We ran r2SCAN+rVV10 on the (100) facet of Ca$_4$As$_2$S (space group I-42d) (remark: may be polar) and found that its surface energy is 1.14 J/m2.